r²SCAN run on AuSbAs2 (I-42d) finished: density of states within about 0.2 eV of the Fermi energy = 0.187 states/eV per atom
GGA-PBEsol run on Fr2ZnF5 (P4/mmm, tetragonal), ε = +2% along [110], all other strain components zero (remark: doubtful: the average over energy may be far from the value at the Fermi level itself, and can even change the other way) finished: density of states within about 0.2 eV of the Fermi energy = 0.892 states/eV per atom
r2SCAN+D3(BJ) run on V2Ti2CN (Pm) finished: density of states within about 0.2 eV of the Fermi energy = 0.519 states/eV per atom
GGA-PBEsol run on HfNi2Ga (Fm-3m, cubic) finished: density of states within about 0.2 eV of the Fermi energy = 0.696 states/eV per atom, average Fermi velocity = 3.612 10⁵ m/s
optB86b-vdW run on Pb2GeSi2 (R-3m, rhombohedral) finished: density of states within about 0.2 eV of the Fermi energy = 0.305 states/eV per atom
r2SCAN-L run on Nb2PdSi2 (Immm), +1.5% uniaxial strain along [100], other dimensions held finished: density of states within about 0.2 eV of the Fermi energy = 0.339 states/eV per atom, strain energy = 3.104 meV per atom, stress along the uniaxial loading direction (positive for tension) = 4.440 GPa
LDA run on Sc4CS3 (I4/mmm) finished: density of states within about 0.2 eV of the Fermi energy = 0.376 states/eV per atom
r²SCAN run on La3GaC (Pm-3m, cubic) finished: density of states within about 0.2 eV of the Fermi energy = 0.618 states/eV per atom, arithmetic mean of the Voigt and Reuss shear moduli = 38.24 GPa, Hill-averaged Young's modulus = 94.26 GPa, C11 = 116.5 GPa, C12 = 29.78 GPa, C44 = 35.17 GPa
HSE06 run on Zr4AuCu (Cmmm, orthorhombic) finished: density of states within about 0.2 eV of the Fermi energy = 0.455 states/eV per atom
HISS+SOC run on Pd2Ni3Sn2 (R-3m, rhombohedral) finished: density of states within about 0.2 eV of the Fermi energy = 0.359 states/eV per atom
optB88-vdW run on Ti2TaIn (P4/mmm, tetragonal) finished: density of states within about 0.2 eV of the Fermi energy = 0.996 states/eV per atom, average Fermi velocity = 3.247 10⁵ m/s
GGA-PBEsol run on W2C (P-31m) finished: density of states within about 0.2 eV of the Fermi energy = 0.553 states/eV per atom
GGA-PBEsol run on Zr4CN2 (I4/mmm, tetragonal) finished: density of states within about 0.2 eV of the Fermi energy = 0.508 states/eV per atom
HSE06 run on PdPtSi2 (Pmn21) finished: density of states within about 0.2 eV of the Fermi energy = 0.185 states/eV per atom
LDA run on MgTaPt2 (P4/mmm) finished: density of states within about 0.2 eV of the Fermi energy = 0.367 states/eV per atom, average Fermi velocity = 6.592 10⁵ m/s
HSE06 run on Ti3Pt (P63/mmc, hexagonal) finished: density of states within about 0.2 eV of the Fermi energy = 0.602 states/eV per atom
rVV10 run on ZrPt2Se6 (P-3m1), at 8 GPa finished: density of states within about 0.2 eV of the Fermi energy = 0.180 states/eV per atom
LDA run on Sc4PdNi2Cu (R-3m, rhombohedral), shear strain of +1.5% between the [0001] and [1-100] directions finished: density of states within about 0.2 eV of the Fermi energy = 0.684 states/eV per atom
HSE06 run on TaCuSn (P63/mmc) finished: density of states within about 0.2 eV of the Fermi energy = 0.575 states/eV per atom
GGA-PBEsol run on Ta3Ir5 (Amm2, orthorhombic) finished: density of states within about 0.2 eV of the Fermi energy = 0.557 states/eV per atom, arithmetic mean of the Voigt and Reuss shear moduli = 151.8 GPa, Hill-averaged Young's modulus = 392.5 GPa, Poisson's ratio (Voigt–Reuss–Hill average) = 0.293, longitudinal wave velocity of the polycrystalline aggregate = 5.019 km/s, polycrystalline transverse sound velocity = 2.715 km/s
mBEEF run on MoMnFeAl (P4mm) finished: density of states within about 0.2 eV of the Fermi energy = 0.417 states/eV per atom, average Fermi velocity = 2.705 10⁵ m/s
r²SCAN run on ordered PtSi0.25Ge0.75 (R3m, rhombohedral), in the unit cell of Sn4SiGe3 (remark: doubtful: a control may not isolate what it is meant to, or may not be quite as described) finished: density of states within about 0.2 eV of the Fermi energy = 0.272 states/eV per atom
GGA-PBEsol run on La4Al4SeS (C2/m) finished: density of states within about 0.2 eV of the Fermi energy = 0.398 states/eV per atom
GGA-PBEsol run on FePt2Ni (P4/mmm, tetragonal) finished: density of states within about 0.2 eV of the Fermi energy = 0.890 states/eV per atom, average Fermi velocity = 3.246 10⁵ m/s, spin polarization around the Fermi energy = -54.51 %, maximum local spin moment = 3.167 μB
GGA-PBEsol run on A15 V3Ga (Pm-3n), +1.5% biaxial strain in the (001) plane finished: density of states within about 0.2 eV of the Fermi energy = 1.670 states/eV per atom, strain energy = 1.676 meV per atom, average in-plane stress (tensile positive) = 2.206 GPa
rev-vdW-DF2 run on Y5RuAl4 (P4/mmm, tetragonal) finished: density of states within about 0.2 eV of the Fermi energy = 0.379 states/eV per atom
optB86b-vdW+SOC run on OsCuAl (P4/nmm, tetragonal) finished: density of states within about 0.2 eV of the Fermi energy = 0.546 states/eV per atom
r2SCAN+D3(BJ)-ATM run on Fe2P-type Pd2Ge finished: density of states within about 0.2 eV of the Fermi energy = 0.234 states/eV per atom
r²SCAN run on CdNi2Si2 (I4/mmm) finished: density of states within about 0.2 eV of the Fermi energy = 0.466 states/eV per atom, isotropically averaged Drude plasma energy = 5.531 eV, ħω_p,ab = 5.636 eV, Drude plasma energy ħω_p along the c axis = 5.313 eV, ⟨ρλ⟩ (orientational average) = 9.980 10⁻¹⁶ Ω m², ρλ figure of merit for basal-plane transport = 9.694 10⁻¹⁶ Ω m²
GGA-PBEsol run on TaRuGe (P-6m2, hexagonal) finished: density of states within about 0.2 eV of the Fermi energy = 0.492 states/eV per atom, average Fermi velocity = 5.881 10⁵ m/s, arithmetic mean of the Voigt and Reuss shear moduli = 94.51 GPa, Hill-averaged Young's modulus = 250.6 GPa, C11 = 421.5 GPa, C12 = 237.9 GPa
GAM run on KRhF6 (R-3) finished: density of states within about 0.2 eV of the Fermi energy = 0.849 states/eV per atom, spin polarization around the Fermi energy = -100 %, maximum local spin moment = 1.188 μB
SG4 run on Ti3SiC (Pm-3m, cubic) finished: density of states within about 0.2 eV of the Fermi energy = 0.949 states/eV per atom, arithmetic mean of the Voigt and Reuss shear moduli = 51.70 GPa, Hill-averaged Young's modulus = 141.2 GPa, C11 = 263.9 GPa, C12 = 130.4 GPa, C44 = 43.54 GPa